Calculated properties

Calculations on a freestanding NW (wire axis ∥ [2-1-10], D = 0.47 nm) of Pd2Si (palladium silicide) (P-62m) (8 atoms per repeat, as Pd5Si3, 300 K, current along the wire) with r2SCAN (remark: not checked against measurements; partly reconstructed from the ideal cut; magnetic here, unlike the bulk, perhaps spuriously; functionals differ widely on its moments; very sensitive to the Fermi level) yield a conductance in the ballistic limit (Fermi energy shifted by -0.2 eV) of 2.75 G₀, a conductance in the ballistic limit (Fermi energy shifted by -0.1 eV) of 1.69 G₀, a conductance in the ballistic limit (Fermi energy shifted by +0.1 eV) of 1.83 G₀ and a conductance in the ballistic limit (Fermi energy shifted by +0.2 eV) of 1.72 G₀. Calculations on diffusion of interstitial N in TiSi2 (titanium silicide) (Fddd) (with a the shortest axis and c the longest, in the fastest direction, along [010], under 1 bar each of NH3 and H2, as if the solution stayed dilute and no compound formed) with PBEsol + harmonic transition-state theory on rescaled r2SCAN geometries and vibrations (remark: not checked against measurements) yield a base-10 logarithm of the permeability in atoms per meter per second at 100 °C of -6.8, a base-10 logarithm of the permeability in atoms per meter per second at 400 °C of 6.8 and a base-10 logarithm of the permeability in atoms per meter per second at 800 °C of 13.3. With DD-PBE0 + transition-state theory with r2SCAN prefactors, we obtain for a-InGaZnO4 (cooled at 270 K/ps) with interstitial H (168-atom sample no. 6) (remark: a learned potential made the glass; the activation energy is too high, to judge by measurements) an E_a of defect diffusion in charge state +1, 100–400 °C of 1.30 eV and a log₁₀(D₀ / cm² s⁻¹) for charge state +1, 100–400 °C of -2.0. Calculations on the reaction H2O(g) → OH* + H* (dissociative adsorption) at the two atoms of one dimer (bare Ge and bare Ge) on otherwise H-covered Ge(001)-2×1 (2.56 nm² cell) with r2SCAN+rVV10 (remark: not checked against measurements) yield a reactant adsorption energy (negative if bound) of -0.61 eV and an energy change on going from the separated reactants to the product of -1.42 eV. With LAK, we obtain for the Ca-Ni-In compound CaNiIn4 (Cmcm) (r2SCAN structure, axes a < c < b) a ballistic conductance per unit area across the (001) plane of 0.442 ×10¹⁵ S/m², a ballistic conductance per unit area across the (100) plane of 0.544 ×10¹⁵ S/m², a ballistic conductance per unit area across the (010) plane of 0.355 ×10¹⁵ S/m², a ballistic conductance per unit area across the (110) plane of 0.537 ×10¹⁵ S/m², a ballistic conductance per unit area across the (101) plane of 0.524 ×10¹⁵ S/m² and a ballistic conductance per unit area across the (011) plane of 0.446 ×10¹⁵ S/m². Calculations on an Pd(100) substrate with a pseudomorphic Re coating with r2SCAN+rVV10 (remark: this method missed its lab check on wetting; the slab's magnetism may be an artefact) yield a formation energy per atom of monolayer 1 relative to the unstrained bulk metal (negative = wetting) of 1.37 eV, a ΔE per atom for adding monolayer 2 from unstrained bulk metal of -0.25 eV, a ΔE per atom for adding monolayer 3 from unstrained bulk metal of 0.04 eV, a γ(1 ML/substrate) − γ(bare substrate), with μ_metal = E_bulk of 2.89 J/m² and an energy released per atom on forming the first monolayer from free gas-phase atoms (positive if exothermic) of 6.59 eV. Calculations on the carbon-depositing step CCN* → CN* + C* on the (111) face of rhodium with rev-vdW-DF2 (remark: not checked against measurements) yield a reaction energy relative to isolated adsorbed species, without coadsorbate interactions of -0.09 eV. With HSE06, we obtain for the Pt interstitial in diamond cubic Si (charge +1, spin 1/2, about C2h symmetry, nucleus: Pt with 6 Si at 2.38 to 2.43 Å, part of the defect, 2.38 Å from the atom with the most spin) (remark: transition-metal guests' couplings missed their lab check; probably depends on the cell's size; much of the isotropic part may be the PAW potential's error; the orbital term is left out, and may be large) an average of the three principal values of the ¹⁹⁵Pt hyperfine tensor of -347 MHz. Calculations on bis(cyclopentadienyl)dimethylhafnium adsorbed on a full inhibitor layer of acetic acid (bound by AcOH + OH* → C2H3O2* + H2O; 6.7 per nm²), less one molecule per cell, on amorphous HfO2 with 6.7 OH per nm² (1.19 nm² cell) with transition-state theory on rev-vdW-DF2//r2SCAN+rVV10 (remark: not checked against measurements; one patch of a glass that a learned potential made; with estimated vibrations) yield an Arrhenius activation energy for molecular desorption (250 °C) of 0.52 eV, a log10(k_des/s⁻¹) for molecular desorption at 150 °C of 11.6 and a log10(k_des/s⁻¹) for molecular desorption at 250 °C of 12.8. With rev-vdW-DF2, we obtain for the band of the O-H stretch of weakly hydrogen-bonded OH bonded to Hf and Si (one mode per cell) at the reacting site after the step Hf-O-H* + ZrCl4 → Hf-O-ZrCl3* + HCl (earlier: HfCl4 binds at O-H and loses Cl as HCl, then H2O replaces the grafted group's Cl with OH, releasing HCl (three times)) on hydroxylated α-cristobalite SiO2(101) (single silanols, 4.9 OH/nm²) (1.6 nm² cell) (remark: the product may have lower forms) an average interatomic distance in the bonds that stretch of 0.989 Å. With PBE0-D3(BJ)//ωB97X-D3(BJ), we obtain for the gas-phase dissociative electron attachment e⁻ + Sn(OH)(dmamp) → Sn(dmamp)⁻ (rearranged) + OH (dmamp: 1-dimethylamino-2-methyl-2-propoxo) (remark: not checked against measurements) a thermochemical onset at 0 K of 3.53 eV. With rev-vdW-DF2, we obtain for the dissociation of adsorbed CH into adsorbed C and H atoms on Ir(111) with 7.8 preadsorbed CH per nm² (1.03 nm² cell) a d_TS(C-H), breaking bond of 1.60 Å, an absolute value of the transition-state imaginary frequency, frozen slab of 846 cm⁻¹, a q_ads(TS), net Bader charge of -0.40 e and a ΔZPE‡ (forward) of -0.15 eV. With r2SCAN+rVV10, we obtain for a wurtzite Al0.67Sc0.33N(0001) film sandwiched between two Pt(111) electrodes under short-circuit boundary conditions (8 cation planes thick, ordered alloy with zigzag chains of the rarer cation, fcc Pt strained to fit the film, abrupt single-domain model, with Si in place of all the outermost cations at its top interface, polarized away from the top interface, planes counted from the interface that the polarization points away from) (remark: not checked against measurements) an out-of-plane polar cation–anion displacement in cation layer 1 of 0.10 Å, an out-of-plane polar cation–anion displacement in cation layer 2 of 0.47 Å, an out-of-plane polar cation–anion displacement in cation layer 3 of 0.51 Å, an out-of-plane polar cation–anion displacement in cation layer 4 of 0.52 Å, an out-of-plane polar cation–anion displacement in cation layer 5 of 0.51 Å and an out-of-plane polar cation–anion displacement in cation layer 6 of 0.51 Å. Calculations on θ-TaN(0001) with a full layer of NH in the next N sites and adsorbed HCl (coverage 1.12 per nm², intact) with r2SCAN+rVV10 (remark: an idealized termination; at best metastable, as a reacted form is lower in r2SCAN+rVV10) yield a Bader charge on the adsorbate (net, positive for electron loss) of -0.06 e and a work function shift upon adsorption of 0.68 eV. Calculations on the MoSi2(10-11) surface reaction SiHF3* → SiHF2* + F* (hexagonal crystal structure, Si-terminated slab) with RPBE//rev-vdW-DF2 yield an activation barrier relative to the adsorbed reactant of 1.23 eV and an apparent activation energy relative to the gas-phase reactant of 1.30 eV. With RPBE-D3//r2SCAN+rVV10, we obtain for Hf(NMe2)4 adsorbed on a free monolayer of MoS2, with one top S in 16 missing (coverage 0.72 per nm², intact) (remark: not checked against measurements; the gap nearly closes, so it's sensitive to the cell and method) a binding energy to the surface (negative if bound) of -0.93 eV. Calculations on the metathesis reaction SiCl4 + Si2H6 → SiHCl3 + SiH3SiH2Cl in the gas phase with ωB97X-D3(BJ) yield an activation entropy at 298 K and 1 bar relative to the separated reactants on the singlet surface of -146.8 J/(mol K) and a zero-point vibrational energy contribution to the enthalpy of activation from separated reactants along the singlet path of 6.3 kJ/mol. Calculations on an ordered monolayer of the carboxylic acid C19H38O2 (R-COOH → RCOO* + H*, R = octadecyl, H* on a surface anion) on bare (-111)-oriented monoclinic ZrO2 surface (2.25 molecules per nm², 1 per cell) with optB88-vdW on rev-vdW-DF2 geometries (remark: not checked against measurements) yield a monolayer formation energy per molecule from the uncoated substrate and the vapor (negative values favorable) of -4.41 eV. Calculations on a surface Ru atom (bonded to O and 9 Ru, and to Ge of the adsorbate; 1.1 Å below the adsorbate-free surface's top heavy atom) beside reacted GeH4 (split into GeH3 (on Ru) and H (on Ru)) on O-precovered Ru(0001) (0.25 ML, hcp sites, 2×2) (coverage 0.99 per nm²) with RPBE ΔSCF on r2SCAN+rVV10 geometries (remark: its lab check passed, but had no case like this; other products may be lower) yield a Ru 3d5/2 binding energy (referenced to the Fermi level, calibrated to one measured line) of 280.00 eV and a Ru 3d5/2 BE shift from the substrate signal of 0.01 eV. With r2SCAN-D4//ωB97X-D3(BJ), we obtain for the gas-phase dissociative electron attachment e⁻ + Rh(allyl) → Rh⁻ + allyl (remark: not checked against measurements; an atom's spin-orbit lowering may be too small) a thermochemical onset at 0 K of 1.98 eV. Calculations on the gas-phase reaction CH3NH2 → CH2NH + H2 with r2SCAN-D4//PBE0-D3(BJ) (remark: the same calculation in ωB97M-V missed its lab check on main-group barriers) yield an activation enthalpy ΔH‡ at 298 K, one step of 407.7 kJ/mol. With PBE0-D3(BJ)//ωB97X-D3(BJ), we obtain for the gas-phase dissociative ionization e⁻ + PdI → Pd⁺ + I + 2 e⁻ (remark: not checked against measurements; includes a large, rough spin-orbit shift) a thermochemical onset at 0 K of 10.48 eV. With scalar-relativistic r2SCAN, we obtain for an isolated pair of neutral Te and Lu atoms (lowest electronic state found) an excitation energy from the lowest to the next electron configuration found at 1.3 Å of 0.07 eV, an excitation energy from the lowest to the next electron configuration found at 1.4 Å of 0.58 eV, an excitation energy from the lowest to the next electron configuration found at 1.5 Å of 0.73 eV, an excitation energy from the lowest to the next electron configuration found at 1.6 Å of 0.04 eV and an excitation energy from the lowest to the next electron configuration found at 1.8 Å of 0.96 eV. Calculations on an Ni(110) substrate with a pseudomorphic V coating with rev-vdW-DF2 (remark: the same calculation in r2SCAN+rVV10 missed its lab check on wetting; the program warned about an electronic state) yield a ΔE per atom for adding monolayer 2 from unstrained bulk metal of 0.10 eV, a ΔE per atom for adding monolayer 3 from unstrained bulk metal of 0.16 eV, an energy released per atom on forming the first monolayer from free gas-phase atoms (positive if exothermic) of 5.55 eV and a subsurface burial energy of the first monolayer, per atom (negative if burial is favored) of -0.50 eV. Calculations on the Ga–Sb pair (neutral atoms, isolated) (lowest electronic state found, classical scattering by the repulsive part of the potential, by centre-of-mass energy) with scalar-relativistic CCSD(T) (remark: not checked against measurements) yield a momentum-transfer cross section at 100 eV of 4.46 Å² and a momentum-transfer cross section at 300 eV of 2.89 Å². Calculations on the gas-phase ion-pair formation e⁻ + ZnMe2(NH3) → ZnMe(NH3)⁺ + CH3⁻ + e⁻ with r2SCAN-D4//ωB97X-D3(BJ) (remark: not checked against measurements) yield a thermochemical onset at 0 K of 8.13 eV. With rev-vdW-DF2, we obtain for an adlayer of atomic Si on Ru/Si-terminated CsCl-type RuSi(110) (0.97 nm² cell) (remark: not checked against measurements) an E_f per adsorbate at 1.0 nm⁻² (average, referenced to SiH4(g) and H2(g)) of -0.08 eV, an E_f per adsorbate at 10.3 nm⁻² (average, referenced to SiH4(g) and H2(g)) of -0.36 eV, an E_f per adsorbate at 12.3 nm⁻² (average, referenced to SiH4(g) and H2(g)) of -0.37 eV and an E_f per adsorbate at 14.4 nm⁻² (average, referenced to SiH4(g) and H2(g)) of -0.31 eV. With optB88-vdW//rev-vdW-DF2, we obtain for surface-bound CO on silicon-terminated TaSi2(10-12) (remark: the same calculation in rev-vdW-DF2 missed its lab check on binding energies) a ΔG of adsorption at 200 °C and a pressure of 10 Pa, harmonic adsorbate model of -0.24 eV, a ΔG of adsorption at 300 °C and a pressure of 10 Pa, harmonic adsorbate model of -0.01 eV and a ΔG of adsorption at 400 °C and a pressure of 10 Pa, harmonic adsorbate model of 0.22 eV. Calculations on the reaction Co(CH3CH(CH2)NC(CH3)NCH(CH3)CH3)(iPr-amd)* → Co(iPr-amd)* + CH3CH(CH2)NC(CH3)NCH(CH3)CH3* on Co/Si-terminated CoSi(100) (iPr-amd: N,N'-diisopropylacetamidinate) with r2SCAN+rVV10//rev-vdW-DF2 (remark: the same calculation in rev-vdW-DF2 missed its lab check; the energy of spin polarization is rev-vdW-DF2's; the barrier may be far too high, as the path may not begin at the reactant's lowest pose; an earlier saddle may be higher; no saddle was found on the path; the slab's lower magnetic state isn't used) yield an energy barrier of the proposed pathway from the adsorbed reactant of 0.91 eV. With HSE06, we obtain for an aluminum–nitrogen divacancy in 2H-AlN (charge +1, spin 1/2, about C1 symmetry, nucleus: Al with 4 N at 1.87 to 1.90 Å, 1.87 Å from the atom with the most spin) (remark: the isotropic part lacks core polarization) a ²⁷Al principal hyperfine constant A_ii (smallest in magnitude) of -26.4 MHz, an intermediate-magnitude principal component of A(²⁷Al) of -29.0 MHz and a largest-magnitude principal value of the ²⁷Al hyperfine tensor of -29.5 MHz. With HSE06 on r2SCAN geometries, we obtain for an O atom (bonded to 1 In and 2 Zn at 1.94 to 2.03 Å) in indium zinc oxide (amorphous, 1 In per 2 Zn) (defect-free, quenched sample 1) (remark: such values missed their lab check; a learned potential made the glass) an oxygen-17 quadrupolar coupling C_Q of 3.91 MHz. Calculations on the etch step *Ga + *OH + HF(g) + H2O(g) → *Ga-F + H2O(g) + H2O(g) (HF turning OH into H2O, with H2O as the proton's relay) on GaN(10-10), with one OH on each top Ga and one H on each top N (0.99 nm² cell) with r2SCAN+rVV10 yield a Ga-F distance in the product between the atoms that were meant to bond of 3.42 Å.